Computed values

r2SCAN run on La4IrZn (space group F-43m) (remark: metallic, and in good metals electrons carry most of the heat) finished: B/G ratio = 2.73, longitudinal elastic wave velocity (vl) = 3.13 km s⁻¹, shear sound velocity = 1.55 km s⁻¹, mean sound velocity vm = 1.74 km s⁻¹, Debye temperature TD = 168 K, minimum lattice thermal conductivity = 0.36 W/m·K
r2SCAN run on Cs2TlTaO4 (space group Imm2) finished: electron effective mass along a = 0.60 m₀, b-axis electron effective mass = 1.1 m₀, electron effective mass along c = 3.0 m₀